Computed values

| compound | space group | system | measured | theory | remark | result |
|---|---|---|---|---|---|---|
| BaPt₃Cu₂ | P6/mmm, no. 191 | - | - | LAK | - | atomic volume 19 Å^3/atom |
| B2 ScPt | Pm-3m | - | Debye temperature = 227 K (CsCl type, calorimetric, extrapolated to 0 K) | PET-OMAD-S (machine-learned potential) | - | Poisson's ratio ν_H in the Hill approximation 0.365; longitudinal acoustic velocity (polycrystalline average) 4.078 km/s; transverse elastic wave velocity in the polycrystal 1.882 km/s; θ_D^el 244.0 K |
| InFeB₂O₆ | R3̄, no. 148 | uniaxial strain ε = -2% along [112̄0] | - | HSE | not the ground state | lattice parameter a 4.727 Å; lattice parameter c 15.16 Å; ρ 4.963 g/cm3; mean nearest-neighbor separation 1.512 Å; min. B–1NN distance 1.368 Å; longest B–X distance (X = first-shell neighbor) 1.372 Å |
| BeZnCd₂Se₄ | P4̄2m, no. 111 | - | - | r2SCAN+D4 | - | mean electronic dielectric constant ε_∞ 6.294; static refractive index n(0) averaged over directions 2.509 |
| SrMgAg₂Si₂ | P3̄m1, no. 164 | - | - | r2SCAN+rVV10 | - | atomic volume 20 Å^3/atom |
| Ac₄AsPH₄Br₂ | C2/m, no. 12 | - | - | r²SCAN | - | conduction-band effective mass 0.38 m_0 |
| sodium tellurate | I4̄2m, no. 121 | - | - | r2SCAN+D3(BJ)-ATM | doubtful | direction-averaged hole mass m_h (harmonic mean) 7.302 m_0 |
| ordered CsKCdTe₁.₅Se₀.₅ | C2, no. 5 | - | - | r²SCAN | - | ρ 4.290 g/cm3; mean nearest-neighbor separation 3.205 Å; lattice parameter a 7.099 Å; lattice constant b 15.84 Å; lattice parameter c 7.098 Å; ∠(a, c) of the conventional cell 92.10 degrees |